Compound, Space group, System, Functional, Remark, ¹⁷O hyperfine coupling (Axx + Ayy + Azz)/3 [MHz], Anisotropic part b of the ¹⁷O hyperfine interaction (A∥ = a_iso + 2b) [MHz], Nuclear quadrupole coupling constant of ¹⁷O [MHz], net spin within the atom's Voronoi cell [electrons]
α-quartz SiO2, P3221, "Al on Si's site next to interstitial F, charge +1, spin 1/2, about C1 symmetry, nucleus: O with 1 Si at 1.62 Å and 1 Al at 1.69 Å, 2.63 Å from the atom with the most spin", PBEsol on HSE06 geometries, "a lower, rearranged state exists; HSE06, which gave the structure, may spread the hole too far", -6.76, -33.8, 4.44, 0.220
monoclinic HfO2, P21/c, "Au on Hf's site, charge -2, spin 1/2, about C1 symmetry, nucleus: O with 2 Hf at 1.98 to 2.10 Å and 1 Au at 2.06 Å, 2.06 Å from the atom with the most spin", DD-PBE0 on HSE06 geometries, -, -59.6, -15.4, -3.96, 0.093